DFT results

crystal & space group & functional & result \\
\hline
SrMgPdSi$_{2}$ (strontium magnesium palladium silicide) & I-4m2, no. 119 & r²SCAN & bulk modulus B 80 GPa \\
MnHf4(PO4)6 & R-3 & HSE06 & largest sphere-integrated Mn moment magnitude 4.42 μ_B \\
Ca-Hg-Sn compound CaHgSn & P6$_{3}$/mmc, no. 194 & r²SCAN & imaginary dielectric function ε$_{2}$ (interband only) at 3 eV 12; imaginary dielectric function ε$_{2}$ (interband only) at 5 eV 5.2 \\
BaNi$_{2}$SbAs & P4/nmm, no. 129 & r²SCAN & formation energy from the elements -0.61 eV/atom \\
BiMgAuTe3 & P21/m & r²SCAN+rVV10 & average volume per atom 29.4 Å3/atom \\
PtGeS$_{3}$ & C2/m, no. 12 & r²SCAN+rVV10 & calculated bandgap energy 1.34 eV \\
CaWON2 & P1 & r²SCAN shifted to the HSE06 gap & long-wavelength refractive index 2.91; ε$_{inf}$ 8.47; index of refraction n for 589 nm light 3.50; birefringence Δn at long wavelengths 0.239; refractive-index anisotropy at 589 nm 0.731; absorption threshold for vertical transitions at α = 1 μm⁻¹ 1.84 eV \\
AgAsSe$_{2}$ & P3m1, no. 156 & r²SCAN+rVV10 & electron DOS mass m$_{de}$ 0.31 m_0; effective density of states in the conduction band at room temperature 4.3e+18 cm^-3; energy separation between the two lowest conduction bands 1.04 eV; m$_{h}$* 0.12 m_0; hole DOS mass m$_{dh}$ 0.37 m_0; N$_{V}$ (300 K) 5.5e+18 cm^-3 \\
SrMgGe$_{2}$ (strontium magnesium germanide) & Pnma, no. 62 & r²SCAN & Mg quadrupolar coupling constant C$_{Q}$ (absolute value) 3.22 MHz; highest nuclear quadrupole resonance frequency of magnesium 0.914 MHz \\
Zr3Ni2PdZn3 & P-62m & r²SCAN & average interband ε₂ between 800 and 2500 nm 34 \\
NbS (niobium sulfide) & P-6m2, no. 187 & r²SCAN & imaginary dielectric function ε$_{2}$ (interband only) at 0.5 eV 14; imaginary dielectric function ε$_{2}$ (interband only) at 0.75 eV 29; imaginary dielectric function ε$_{2}$ (interband only) at 1 eV 31; imaginary dielectric function ε$_{2}$ (interband only) at 1.25 eV 19; imaginary dielectric function ε$_{2}$ (interband only) at 1.5 eV 9.2; imaginary dielectric function ε$_{2}$ (interband only) at 2 eV 7.6 \\
Rb2Al2As2O7 & P-3m1 & r²SCAN & average Rb Bader charge 0.87 e; average Al Bader charge 2.57 e; average As Bader charge 1.76 e; average O Bader charge -1.49 e \\
Cu5AuGa2 & I4/mmm & r²SCAN & ρλ along the worst axis 8.45 ×10⁻¹⁶ Ω m² \\
KCN$_{7}$ & P2$_{1}$/c, no. 14 & r²SCAN & electron effective mass 7.10 m_0 \\
Pd$_{9}$Si$_{2}$ (palladium silicide) & Pnma, no. 62 & r²SCAN & elastic constant C$_{11}$ 272 GPa; elastic constant C$_{12}$ 130 GPa; elastic constant C$_{13}$ 139 GPa; elastic constant C$_{22}$ 247 GPa; elastic constant C$_{23}$ 146 GPa; elastic constant C$_{33}$ 259 GPa \\
Ce$_{2}$RhN$_{3}$ (cerium rhodium nitride) & Immm, no. 71 & r²SCAN & reflectance trough wavelength 520 nm; R$_{min}$ at the reflectivity dip 31 % \\
Hf-V-Ru compound Hf$_{2}$V$_{3}$Ru & P6$_{3}$/mmc, no. 194 & r²SCAN & density of states at the Fermi level 0.60 per eV per atom \\
MgTi$_{2}$FeIr$_{2}$Al$_{2}$ & P-4m2, no. 115 & r²SCAN & V$_{zz}$ at the Mg nucleus 0.19 ×10²¹ V/m²; (V$_{xx}$ − V$_{yy}$)/V$_{zz}$ at the Mg site 0.00; Mg quadrupolar coupling constant C$_{Q}$ (absolute value) 0.904 MHz; highest nuclear quadrupole resonance frequency of magnesium 0.271 MHz; V$_{zz}$ at the Ti nucleus -1.61 ×10²¹ V/m²; (V$_{xx}$ − V$_{yy}$)/V$_{zz}$ at the Ti site 0.79 \\
Co-Au-Sn compound Co$_{2}$AuSn$_{4}$ & R-3m, no. 166 & r²SCAN & nearest-neighbour Co–Sn distance 2.59 angstrom; nearest-neighbour Co–Au distance 2.67 angstrom \\
Pu$_{3}$Br$_{3}$Cl$_{5}$ & P-62m, no. 189 & r²SCAN+rVV10 & magnetic moment per atom 0.00 Bohr magnetons per atom \\
Mg-Zr-Al compound MgZr$_{3}$Al & Cmcm, no. 63 & r²SCAN & imaginary dielectric function ε$_{2}$ (interband only) at 0.5 eV 56; imaginary dielectric function ε$_{2}$ (interband only) at 0.75 eV 43; imaginary dielectric function ε$_{2}$ (interband only) at 1 eV 43; imaginary dielectric function ε$_{2}$ (interband only) at 1.25 eV 37; imaginary dielectric function ε$_{2}$ (interband only) at 1.5 eV 30; imaginary dielectric function ε$_{2}$ (interband only) at 2 eV 25 \\
ScB$_{2}$C & Pbam, no. 55 & r²SCAN & intraband plasma frequency 4.13 eV; rms band velocity at the Fermi level 5.47 ×10⁵ m/s; ρλ 17.0 ×10⁻¹⁶ Ω m²; minimum unscreened plasma frequency 3.31 eV; largest principal plasma frequency 4.98 eV; ρλ along the most favorable axis 12.0 ×10⁻¹⁶ Ω m² \\
Sr-Ni-In compound SrNi$_{4}$In$_{6}$ & I-42m, no. 121 & r²SCAN & σ$_{abs}$/V for a small spherical nanoparticle in water at λ = 400–700 nm 11 μm²/μm³; σ$_{abs}$/V for a small spherical nanoparticle in water at λ = 700–1350 nm 3.5 μm²/μm³ \\
MnCoRhAl & F-43m & r²SCAN & shear modulus G 95.5 GPa; E 241 GPa; Poisson's ratio 0.26; theoretical density 7.83 g/cc; bulk modulus B 167 GPa; elastic anisotropy index Aᵁ 0.82 \\